BLYP run on Pb3SnTi2O9 [Cm], uniaxial strain ε = +1% along [010] (remark: doubtful: the cell may not be fully relaxed) finished: calculated minimum direct energy gap = 2.625 eV
PBE run on potassium cadmium fluoride [Pm-3m], in the KZnF3 lattice (remark: without LO-TO splitting) finished: top zone-centre optical mode = 670 cm⁻¹
PBEsol run on PbTiO2Te [P4mm] finished: hole effective mass (harmonic mean over directions) = 0.480 m_0, arithmetic mean of the Voigt and Reuss shear moduli = 35.67 GPa, Hill-averaged Young's modulus = 95.17 GPa, elastic constant C11 = 188.8 GPa, elastic constant C12 = 70.33 GPa
r²SCAN+rVV10 run on In4Se3S [Cm] finished: effective mass of electrons = 0.13 m_0